Crystal, Space group, Method, Result
Y3Ir2In3, "P-62m, no. 189", PBEsol with spin–orbit coupling, intraband plasma frequency Ωp 3.4 eV; r.m.s. band velocity at the Fermi level 0.39 ×10⁶ m/s; logarithmic average phonon frequency ω_log 9.4 meV; Allen–Dynes root-mean-square phonon frequency ω2 12 meV; λ⟨ω²⟩ 81 meV²; phonon energy at which the cumulative electron-phonon coupling λ(ω) reaches half its total 9.7 meV
TaNbC2, "P4/mmm, no. 123", PBEsol with spin–orbit coupling, "ħω_p,a 7.7 eV; plasma energy along the c axis 7.8 eV"
InSb2Te4, "R-3m, no. 166", PBEsol with spin–orbit coupling, intraband plasma frequency Ωp 3.9 eV; r.m.s. band velocity at the Fermi level 0.57 ×10⁶ m/s; logarithmic average phonon frequency ω_log 8.5 meV; Allen–Dynes root-mean-square phonon frequency ω2 9.8 meV; λ⟨ω²⟩ 91 meV²; phonon energy at which the cumulative electron-phonon coupling λ(ω) reaches half its total 9.7 meV
SrPdSi3, "I4mm, no. 107", DFT-r2SCAN, "ħω_p,a 5.8 eV; plasma energy along the c axis 4.0 eV"
Ru3Al2B2, "Cmmm, no. 65", DFT-r2SCAN, intraband plasma frequency Ωp 4.0 eV; r.m.s. band velocity at the Fermi level 0.44 ×10⁶ m/s; logarithmic average phonon frequency ω_log 15 meV; Allen–Dynes root-mean-square phonon frequency ω2 23 meV; λ⟨ω²⟩ 510 meV²; phonon energy at which the cumulative electron-phonon coupling λ(ω) reaches half its total 14 meV
HoNi4B, P6/mmm, DFT-r2SCAN, intraband plasma frequency Ωp 3.7 eV; r.m.s. band velocity at the Fermi level 0.42 ×10⁶ m/s; logarithmic average phonon frequency ω_log 18 meV; Allen–Dynes root-mean-square phonon frequency ω2 26 meV; λ⟨ω²⟩ 160 meV²; phonon energy at which the cumulative electron-phonon coupling λ(ω) reaches half its total 17 meV
ScGe2, "I41/amd, no. 141", DFT-r2SCAN, intraband plasma frequency Ωp 5.1 eV; r.m.s. band velocity at the Fermi level 0.68 ×10⁶ m/s; total DOS at the Fermi level (both spins) 0.39 per eV per atom; electron–phonon coupling constant λ 0.53; electron-phonon coupling parameter for transport 0.55; energy below which phonons contribute 50% of the transport coupling constant λtr 17 meV
Hf2GaSb3, "P-4m2, no. 115", PBEsol with spin–orbit coupling, intraband plasma frequency Ωp 3.8 eV; r.m.s. band velocity at the Fermi level 0.55 ×10⁶ m/s; total DOS at the Fermi level (both spins) 0.40 per eV per atom; electron–phonon coupling constant λ 0.42; electron-phonon coupling parameter for transport 0.43; energy below which phonons contribute 50% of the transport coupling constant λtr 14 meV
YNiAl4Ge2, R-3m, DFT-r2SCAN, intraband plasma frequency Ωp 3.5 eV; r.m.s. band velocity at the Fermi level 0.75 ×10⁶ m/s; logarithmic average phonon frequency ω_log 25 meV; Allen–Dynes root-mean-square phonon frequency ω2 30 meV; λ⟨ω²⟩ 160 meV²; phonon energy at which the cumulative electron-phonon coupling λ(ω) reaches half its total 29 meV
inverse Heusler Fe2CoAl, -, DFT-PBEsol, majority-spin plasma energy 3.1 eV; majority-spin density of states at the Fermi level 0.19 per eV per atom; e–ph coupling parameter λ_maj of majority-spin electrons 0.13; λtr (majority spin) 0.13; plasma frequency of the minority-spin carriers 2.1 eV; minority-spin DOS at EF 0.49 per eV per atom
Ti2SnC MAX phase, "P63/mmc, no. 194", DFT-r2SCAN, intraband plasma frequency Ωp 4.6 eV; r.m.s. band velocity at the Fermi level 0.54 ×10⁶ m/s; logarithmic average phonon frequency ω_log 29 meV; Allen–Dynes root-mean-square phonon frequency ω2 38 meV; λ⟨ω²⟩ 390 meV²; phonon energy at which the cumulative electron-phonon coupling λ(ω) reaches half its total 30 meV
Ti5Al2C3 MAX phase, -, DFT-r2SCAN, intraband plasma frequency Ωp 3.5 eV; r.m.s. band velocity at the Fermi level 0.45 ×10⁶ m/s; total DOS at the Fermi level (both spins) 0.30 per eV per atom; electron–phonon coupling constant λ 0.18; electron-phonon coupling parameter for transport 0.19; energy below which phonons contribute 50% of the transport coupling constant λtr 34 meV
NbRu6Al5, "Immm, no. 71", DFT-r2SCAN, intraband plasma frequency Ωp 4.2 eV; r.m.s. band velocity at the Fermi level 0.38 ×10⁶ m/s; logarithmic average phonon frequency ω_log 22 meV; Allen–Dynes root-mean-square phonon frequency ω2 25 meV; λ⟨ω²⟩ 180 meV²; phonon energy at which the cumulative electron-phonon coupling λ(ω) reaches half its total 21 meV
Ta4WMo, "P4/mmm, no. 123", DFT-r2SCAN, "ħω_p,a 7.4 eV; plasma energy along the c axis 5.1 eV"
Hf2V3Co, R-3m, DFT-r2SCAN, intraband plasma frequency Ωp 2.7 eV; r.m.s. band velocity at the Fermi level 0.32 ×10⁶ m/s; logarithmic average phonon frequency ω_log 19 meV; Allen–Dynes root-mean-square phonon frequency ω2 22 meV; λ⟨ω²⟩ 120 meV²; phonon energy at which the cumulative electron-phonon coupling λ(ω) reaches half its total 18 meV
YPd5Al2, I4/mmm, DFT-r2SCAN, "ħω_p,a 4.4 eV; plasma energy along the c axis 3.2 eV"